Computed values

1. Re4STe7 [P3m1]: rev-vdW-DF2 (remark: doubtful) net magnetic moment μ 0.15 μB/atom
2. TiSiC2 [P3m1, #156], uniaxially strained by +4.5% along [1-100]: GW (G₀W₀@PBE) calculated energy gap 1.49 eV
3. Al3PAs2 [I-4m2]: PBEsol calculated energy gap 1.32 eV
4. PtAgGa4 [P4/mmm, #123]: SevenNet-l3i5 (machine-learned potential) average volume per atom 19.7 Å³/atom
5. BaTiGa4 [P6/mmm, #191]: PBEsol average volume per atom 21.1 Å³/atom
6. TiSnO4 [I-4m2, #119]: PBE0 calculated energy gap 4.61 eV
7. H2HgSnO4 [Pmc21, #26], under biaxial strain of +1% in the (001) plane: r2SCAN calculated E_g^dir 0.639 eV
8. ordered Ge0.5Si0.5C [P-6m2, #187], uniaxially strained by -0.5% along [0001]: PBE+D3(BJ) lowest optical-branch frequency at the BZ center (negative for an imaginary mode) 48.06 cm⁻¹, ⟨ε_∞⟩ 9.266, n_∞ (orientational average) 3.044
9. SbNbTe4, freestanding sheet, uniaxial strain of +2% in the sheet plane, transverse to the shortest primitive vector: PBEsol electronic density of states near the Fermi level (within about 0.2 eV) 0.664 states/eV per atom, strain energy 1.798 meV/atom, uniaxial stress (tension positive) 0.722 N/m
10. InAg3Se2 [Pmmm, #47]: LDA average volume per atom 24.0 Å³/atom
11. Cr3Fe3Sn2 [P-6m2]: MACE-MPA-0 (machine-learned potential) VRH shear modulus G 52.65 GPa, Hill Young's modulus E_H 136.0 GPa, stiffness matrix element C11 209.7 GPa, stiffness matrix element C12 100.5 GPa, stiffness matrix element C13 45.02 GPa, stiffness matrix element C33 191.3 GPa
12. anatase HfO2 [I41/amd]: MACE-MPA-0 (machine-learned potential) formation energy per atom -3.73 eV/atom [measured: HfO2 (phase not stated): formation enthalpy = -271 kcal/mol (298 K)]